First-principles data

compound & case & functional & remark & result \\
\hline
single Ca atom on free-standing graphene with a six-atom vacancy (one ring removed) whose 6 edge atoms are substituted by O & adatom at its binding site & r2SCAN+rVV10 & this method missed its lab check & d$_{⊥}$ from the sheet mid-plane 0.00 Å \\
one Cs atom on defect-free freestanding single-layer 1H-WSe$_{2}$ & adatom at its binding site & r2SCAN+rVV10 & this method missed its lab check & d$_{⊥}$ from the sheet mid-plane 4.58 Å \\
one Ir atom on free-standing pristine monolayer 1H-MoSe2 & where it lands & r2SCAN+rVV10 & this method missed its lab check & d$_{⊥}$ from the sheet mid-plane 2.71 Å \\
one In atom on free-standing pristine monolayer h-BN & where it lands & r2SCAN+rVV10 & this method missed its lab check & d$_{⊥}$ from the sheet mid-plane 3.00 Å \\
one Li atom on free-standing graphene with a divacancy whose 4 rim atoms are replaced by N & where it lands & r2SCAN+rVV10 & this method missed its lab check & d$_{⊥}$ from the sheet mid-plane 0.00 Å \\
one V atom on free-standing monolayer 1T-HfSe2 with two Se vacancies, one in each face and as close as they can be & where it lands & r2SCAN+rVV10 & this method missed its lab check & d$_{⊥}$ from the sheet mid-plane 1.78 Å \\
Sb adatom on freestanding h-BN monolayer with a one-ring, six-atom pore, 6 rim atoms each bonded to one H & adatom at its binding site & r2SCAN+rVV10 & this method missed its lab check & d$_{⊥}$ from the sheet mid-plane 2.86 Å \\
one Pt atom on defect-free freestanding single-layer 1H-MoTe$_{2}$ & at the top of the penetration barrier & r2SCAN+rVV10 & - & d$_{⊥}$ from the sheet mid-plane 2.68 Å; Bader charge of Pt -0.44 e; μ_Pt (Hirshfeld) 0.00 μ_B; total magnetization 0 μ_B; shortest Pt–Te distance d$_{min}$ 2.48 Å; E$_{def}$ of the sheet 0.76 eV \\
one Cr atom on free-standing monolayer h-BN with a four-atom hole (one B and its three neighbours) & where it lands & r2SCAN+rVV10 & this method missed its lab check & d$_{⊥}$ from the sheet mid-plane 0.00 Å \\
Mg adatom on freestanding h-BN monolayer with a one-ring, six-atom pore, 6 rim atoms each bonded to one H & adatom at its binding site & r2SCAN+rVV10 & this method missed its lab check & d$_{⊥}$ from the sheet mid-plane 2.99 Å \\
single Co atom on freestanding 1T-PtS$_{2}$ monolayer with two S vacancies at nearest sites on opposite faces & adatom at its binding site & r2SCAN+rVV10 & this method missed its lab check & d$_{⊥}$ from the sheet mid-plane 1.33 Å \\
one Ru atom on free-standing graphene with a 21.8° tilt boundary of pentagons and heptagons & where it lands & r2SCAN+rVV10 & this method missed its lab check & d$_{⊥}$ from the sheet mid-plane 1.62 Å \\
one Co adatom on free-standing monolayer h-BN with a four-atom hole (one N and its three neighbours) whose 6 rim atoms are replaced by O & adatom at its binding site & r2SCAN+rVV10 & this method missed its lab check & d$_{⊥}$ from the sheet mid-plane 1.64 Å \\
isolated Ta atom on a suspended pristine InSe monolayer & at the top of the penetration barrier & r2SCAN+rVV10 & - & d$_{⊥}$ from the sheet mid-plane 0.65 Å; Bader charge of Ta 0.91 e; μ_Ta (Hirshfeld) 0.51 μ_B; total magnetization 1 μ_B; shortest Ta–Se distance d$_{min}$ 2.73 Å; shortest Ta–In distance d$_{min}$ 2.76 Å \\
isolated Pb atom on a suspended pristine GaS monolayer & adatom at its binding site & r2SCAN+rVV10 & this method missed its lab check & d$_{⊥}$ from the sheet mid-plane 4.99 Å \\
single Nb atom on free-standing graphene with an O-doped divacancy (4 rim C atoms replaced by O) & at the top of the penetration barrier & r2SCAN+rVV10 & - & d$_{⊥}$ from the sheet mid-plane 0.19 Å; Bader charge of Nb 1.66 e; μ_Nb (Hirshfeld) 1.62 μ_B; total magnetization 3 μ_B; shortest Nb–O distance d$_{min}$ 1.93 Å; shortest Nb–C distance d$_{min}$ 2.10 Å \\